{"compound": "LaNi2Ga5", "space_group": "Immm", "system": "(103) surface", "method": "RPBE", "remark": "on (103), next to Ni", "DFT-RPBE H2 dissociation barrier starting from the gas-phase molecule [eV]": 0.18, "RPBE energy barrier for H2 dissociation from the molecularly adsorbed state [eV]": 0.31, "ETS for H2 dissociation in RPBE [eV]": 0.18}
{"compound": "Na2O", "space_group": "Fm-3m", "system": "(111) surface", "method": "the study of a molecule's splitting in DFT (RPBE, on a path from the gas that only a learned potential relaxed)", "remark": "on (111)", "DFT-RPBE H2 dissociation barrier starting from the gas-phase molecule [eV]": 0.00}
{"compound": "ordered Ge0.75Si0.25Te", "space_group": "Pmn21", "system": "(210) surface", "method": "RPBE", "remark": "on (210), next to Ge and Si", "DFT-RPBE H2 dissociation barrier starting from the gas-phase molecule [eV]": 0.798, "ETS for H2 dissociation in RPBE [eV]": 0.80}
{"compound": "Co3AlSi5", "space_group": "C2/c", "system": "(11-2) surface", "method": "RPBE", "remark": "on (11−2), next to Al and Co", "DFT-RPBE H2 dissociation barrier starting from the gas-phase molecule [eV]": 0.44, "ETS for H2 dissociation in RPBE [eV]": 0.44, "final-state energy EFS for H2 dissociation (adjacent fragments, RPBE) [eV]": -0.34}
{"compound": "Ac2Ni2Cl", "space_group": "R-3m", "system": "(0001) surface", "method": "RPBE", "remark": "on the Ac side of (0001), next to Ac", "DFT-RPBE H2 dissociation barrier starting from the gas-phase molecule [eV]": 0.30, "ETS for H2 dissociation in RPBE [eV]": 0.30, "final-state energy EFS for H2 dissociation (adjacent fragments, RPBE) [eV]": -0.74}
{"compound": "Pd6Ag3Sb", "space_group": "C2/m", "system": "(311) surface", "method": "RPBE", "remark": "on (311), next to Pd", "DFT-RPBE H2 dissociation barrier starting from the gas-phase molecule [eV]": 0.09, "ETS for H2 dissociation in RPBE [eV]": 0.09, "final-state energy EFS for H2 dissociation (adjacent fragments, RPBE) [eV]": -0.52}
{"compound": "L1₁-ordered PtCu", "system": "(01-12) surface", "method": "RPBE", "remark": "on (01−12), nearest to Pt", "DFT-RPBE H2 dissociation barrier starting from the gas-phase molecule [eV]": 0.11, "ETS for H2 dissociation in RPBE [eV]": 0.11}
{"compound": "Li3Pb", "space_group": "Fm-3m", "system": "(111) surface", "method": "RPBE", "remark": "on (111), next to Li and Pb", "DFT-RPBE H2 dissociation barrier starting from the gas-phase molecule [eV]": 0.77, "ETS for H2 dissociation in RPBE [eV]": 0.77, "final-state energy EFS for H2 dissociation (adjacent fragments, RPBE) [eV]": 0.15}